We ran PBE on a Ti_V center in Nb₄VC₂N₃ (space group P6̄m2) (1 in 4) and found that its density of states within about 0.4 eV of the Fermi level is 0.489 states/eV per atom, its spin polarisation near the Fermi level is -0.03 %, its net spin moment of the cell is 0.630 μB and its largest spin moment on one atom is 0.094 μB.